When TiNbS2Se2 in P-6m2, #187 (at 1.5 GPa) is calculated with PBE+D3(BJ), the density of states within about 0.2 eV of the Fermi level is 0.528 states/eV per atom.

We ran PBEsol on NiCo2Ge in Fm-3m and found that its density of states within about 0.2 eV of the Fermi level is 1.303 states/eV per atom, its mean Fermi velocity is 2.230 10⁵ m/s, its spin polarisation near the Fermi level is -56.51 %, its elastic constant C11 is 212.7 GPa, its elastic constant C12 is 219.6 GPa and its elastic constant C44 is 144.0 GPa.

When ScVC2 in R-3m (-0.75% biaxial strain in the (0001) plane) is calculated with PBEsol, the density of states within about 0.2 eV of the Fermi level is 0.220 states/eV per atom and the mean Fermi velocity is 4.131 10⁵ m/s.

We ran LDA on NbWTe4 in P-6m2 (-2% uniaxial strain along [1-100]) and found that its density of states within about 0.2 eV of the Fermi level is 0.605 states/eV per atom.

We ran LDA on hexagonal close-packed rhodium and found that its density of states within about 0.2 eV of the Fermi level is 1.533 states/eV per atom.

When Al4NPSb2 in R3m, #160 (at 0.5 GPa) is calculated with r2SCAN, the density of states within about 0.2 eV of the Fermi level is 0.093 states/eV per atom.

When chromium monoboride (CrB) in Cmcm, #63 (uniaxially strained by +1% along [010]) is calculated with r2SCAN+rVV10, the density of states within about 0.2 eV of the Fermi level is 0.613 states/eV per atom, the mean Fermi velocity is 3.568 10⁵ m/s, the energy relative to the unstrained cell is 1.457 meV/atom and the uniaxial stress, positive in tension is 5.569 GPa.

When Pb2FeBiO6 in Fm-3m (at 5 GPa) is calculated with PW91 (remark: not the ground state), the density of states within about 0.2 eV of the Fermi level is 0.232 states/eV per atom, the spin polarisation near the Fermi level is -79.27 % and the largest spin moment on one atom is 2.316 μB.

When MnRhIn2 in Fm-3m (at 3 GPa) is calculated with PBE, the density of states within about 0.2 eV of the Fermi level is 0.749 states/eV per atom, the mean Fermi velocity is 3.828 10⁵ m/s, the spin polarisation near the Fermi level is -43.97 % and the largest spin moment on one atom is 3.581 μB.

We ran LAK on W2IrAg intermetallic in Pmm2, #25 and found that its density of states within about 0.2 eV of the Fermi level is 0.612 states/eV per atom and its mean Fermi velocity is 4.101 10⁵ m/s.

When tin molybdenum telluride (SnMoTe4) in P3m1, #156 is calculated with rev-vdW-DF2, the density of states within about 0.2 eV of the Fermi level is 0.628 states/eV per atom.

When rock-salt NbC in Fm-3m is calculated with PBEsol, the density of states within about 0.2 eV of the Fermi level is 0.359 states/eV per atom and the mean Fermi velocity is 8.240 10⁵ m/s.

We ran LDA on titanium rhenium sulfide (TiReS4) in P-6m2, #187 and found that its density of states within about 0.2 eV of the Fermi level is 0.739 states/eV per atom and its largest spin moment on one atom is 0.000 μB.

We ran MS2 on hafnium zirconium niobium nitride (HfZr2Nb2N5) in I4mm, #107 (at 20 GPa) and found that its density of states within about 0.2 eV of the Fermi level is 0.316 states/eV per atom.

We ran LDA on fluorite-type platinum dialuminide and found that its density of states within about 0.2 eV of the Fermi level is 0.385 states/eV per atom and its mean Fermi velocity is 10.05 10⁵ m/s.

We ran r2SCAN on Na4OsN2S in P4/mmm, #123 and found that its density of states within about 0.2 eV of the Fermi level is 0.147 states/eV per atom.

We ran PBEsol on hafnium titanium niobium nitride (HfTi2NbN4) in P2/m, #10 (at 4 GPa) and found that its density of states within about 0.2 eV of the Fermi level is 0.405 states/eV per atom.

When V4Ag5 in I4/mmm (on the lattice of V4Zn5) is calculated with rVV10, the density of states within about 0.2 eV of the Fermi level is 0.730 states/eV per atom.

We ran r2SCAN on Cs4Ge3S3 in Fmm2, #42 (remark: doubtful) and found that its density of states within about 0.2 eV of the Fermi level is 0.263 states/eV per atom.

When cubic vanadium monoxide is calculated with WC, the density of states within about 0.2 eV of the Fermi level is 1.150 states/eV per atom and the mean Fermi velocity is 4.449 10⁵ m/s.

When HfNbCN in R3m (at 5 GPa) is calculated with r2SCAN, the density of states within about 0.2 eV of the Fermi level is 0.319 states/eV per atom and the mean Fermi velocity is 6.854 10⁵ m/s.

We ran SCAN on ZrNb2 intermetallic in Fd-3m, #227 (constrained to the ZrV2 lattice) and found that its density of states within about 0.2 eV of the Fermi level is 1.266 states/eV per atom.

When ScTaPtZn in P4mm is calculated with PW91, the density of states within about 0.2 eV of the Fermi level is 0.702 states/eV per atom and the mean Fermi velocity is 3.682 10⁵ m/s.

When Na4PNF2 in P3m1, #156 is calculated with LDA, the density of states within about 0.2 eV of the Fermi level is 0.176 states/eV per atom.